DFT results

Crystal	Symmetry	Case	Functional	Remark	Result
amorphous Ga2O3 (a-Ga2O3)	-	Ga atom (bonded to 5 O at 1.90 to 2.07 Å), quenched structure 1, no defects	HSE06 on r2SCAN geometries	such values missed their lab check; a learned potential made the glass	⁷¹Ga quadrupole coupling constant (C_Q) 7.0 MHz
an isolated pair of neutral Fe and Rh atoms	-	lowest electronic state found, classical scattering by the repulsive part of the potential, by centre-of-mass energy	scalar-relativistic PBE0	not checked against measurements	momentum-transport cross section for collisions at 100 eV 3.68 Å²; momentum-transport cross section for collisions at 300 eV 2.39 Å²; momentum-transport cross section for collisions at 1000 eV 1.37 Å²; momentum-transport cross section for collisions at 3000 eV 0.737 Å²
AlN (wurtzite), Y content 8.33% of all cation sites, adjacent basal planes filled in turn by Y	-	relaxed lattice, Al44Y4N48 simulation cell	r2SCAN+rVV10	this method missed its lab check	ε_∞ perpendicular to c 4.53; optical dielectric constant along the c-axis 4.60
non-crystalline Zr2Al2O7	-	reaction Al-O + NH3 → Al-NH2 + H-O of one molecule with one Al-O bond, one representative site: d(Al–O) = 1.78 Å, attacked Al neighbors 5 O, leaving O neighbors 2 Al + 1 Zr, ∠Al–O–X = 95°, 136° from this bond	r2SCAN+rVV10	this method missed its lab check on reaction energies; a learned potential made the glass; other bonds change too; the search is unsure in glasses with a metal; the attacked bond doesn't fully break; includes a lasting rearrangement of the glass	reaction Gibbs energy at 25 °C and 1 bar partial pressure of each gas 2.09 eV; reaction Gibbs energy at 400 °C and 1 bar partial pressure of each gas 2.79 eV; reaction Gibbs energy at 900 °C and 1 bar partial pressure of each gas 3.69 eV
Mg substituting for Cu at the (211) twin boundary in θ-CuAl2	-	one solute atom per 0.74 nm²	RPBE	not checked against measurements; a lower, rearranged form isn't counted	impurity segregation energy at the most favourable site with respect to a substitutional lattice site in bulk CuAl2 (negative = exothermic) -0.59 eV
pair of neutral Na and Rb atoms in vacuum	-	Φ = V/V_C, with V_C the bare-nucleus Coulomb repulsion, lowest electronic state found	scalar-relativistic r2SCAN	not checked against measurements	φ(r = 0.5 Å) 0.0733; φ(r = 0.6 Å) 0.0514; φ(r = 0.7 Å) 0.0354; φ(r = 0.8 Å) 0.0249; φ(r = 0.9 Å) 0.0182; φ(r = 1 Å) 0.0137
amorphous indium gallium zinc oxide with an atomic ratio of In:Ga:Zn = 2:1:1	-	O atom (bonded to 1 In, 2 Ga and 1 Zn at 1.83 to 2.25 Å), quenched structure 6, no defects	HSE06 on r2SCAN geometries	such values missed their lab check; a learned potential made the glass	¹⁷O quadrupolar coupling constant C_Q 3.74 MHz
Pd2Si	P-62m	neutral Si vacancy, the lowest of the inequivalent Si sites, removed Si referred to the pure element	RPBE on rescaled r2SCAN geometries	not checked against measurements	defect formation energy 2.10 eV
electron-attachment-induced dissociation of gaseous MoO into O⁻ and a neutral molybdenum atom	-	-	PBE0-D3(BJ)//ωB97X-D3(BJ)	not checked against measurements	thermochemical threshold E_th(0 K) 3.68 eV
amorphous InGaZnO4 (cooled at 3 K/ps)	-	Zn atom (with a share of the trapped electrons; neighbours O at 1.95, 1.96 and 2.10 Å; nearest metal In at 2.49 Å; 3.08 Å from the defect) at interstitial H (charge -1; as a hydroxyl; nearest metals Ga at 2.3 Å, Zn at 2.5 Å, Zn at 2.6 Å, In at 3.0 Å and Zn at 3.1 Å)	LAK on r2SCAN geometries	such values missed their lab check; a learned potential made the glass; it may ionize in a larger cell; metals trap two of the electrons, and in HSE06 such forms are almost never as stable as charge +1	⁶⁷Zn NQCC (C_Q) 22.0 MHz; quadrupolar asymmetry parameter η_Q 0.63
surface decomposition of SiCl2I* to SiClI* + Cl* on the Si termination of tetragonal-phase MoSi2(112)	-	-	optB88-vdW//rev-vdW-DF2	the same calculation in rev-vdW-DF2 missed its lab check; the saddle has no imaginary mode on a rigid slab	energy barrier for the surface reaction from the adsorbed initial state 0.24 eV
an isolated pair of neutral N and Ga atoms	-	lowest electronic state found, relative to the separate atoms	scalar-relativistic r2SCAN	not checked against measurements	V(r = 0.9 Å) 48.98 eV; V(r = 1 Å) 29.04 eV; V(r = 1.1 Å) 16.45 eV; V(r = 1.2 Å) 8.611 eV; V(r = 1.3 Å) 3.889 eV; V(r = 1.4 Å) 1.184 eV
Mo-doped stepped Ir(211) (one substitutional dopant in the top plane)	-	-	RPBE on rescaled rev-vdW-DF2 geometries	the same calculation in rev-vdW-DF2 missed its lab check on pure metals	substitution energy of Mo for Ir relative to bulk Mo and bulk Ir -0.47 eV; E_seg (vs. equivalent site 4.6 Å deep, negative when this site is preferred) 0.61 eV
reaction Mo(N(CH3)2)4* → Mo(N(CH3)2)3* + N(CH3)2* on Mo(111)	-	-	harmonic transition-state theory on rev-vdW-DF2	this method missed its lab check on barriers	base-10 logarithm of the forward reaction rate constant in s⁻¹ at 200 °C 12.4; base-10 logarithm of the forward reaction rate constant in s⁻¹ at 300 °C 12.4; base-10 logarithm of the forward reaction rate constant in s⁻¹ at 400 °C 12.5; 300 °C reverse rate constant per site at unit coverages, log10(k/s⁻¹) -15.5; log10 of the reactive uptake coefficient per gas-surface collision at T = 300 °C 0.0
Sc(cyclo[CCHCHCHCH])(Me-amd)Cp adsorbed on Al/Sc-terminated Al3Sc(111)	-	Me-amd: N,N'-dimethylacetamidinate	rev-vdW-DF2	-	net atoms-in-molecules (AIM) charge of the adsorbate -1.05 e; work-function difference between the surface with and without the adsorbate, one adsorbate per 2.03 nm² -0.72 eV; maximum harmonic vibrational wavenumber of the adsorbate 3149 cm-1
all-bcc W(110)/Ta(110)/W(110) junction with 2 atomic layers of Ta	-	bottom-up, ≤ 2.7% lattice strain, aligned close-packed directions	DFT-r2SCAN	this method missed its lab check; an idealized interface	W_ad (Ta/upper W) 6.47 J/m^2